According to r²SCAN+rVV10, Ra3CeSe7 (space group Imm2) has a shortest Se–Se distance of 2.38 Å, a nearest-neighbour bond length d(Ce–Se) of 2.92 Å and a nearest-neighbour bond length d(Ra–Se) of 3.32 Å.

According to r2SCAN, La4PdO7 (space group C2/m) has a C11 of 241 GPa, a C12 of 119 GPa, a C13 of 87.6 GPa, a C22 of 267 GPa, a C23 of 65.5 GPa and a C33 of 152 GPa.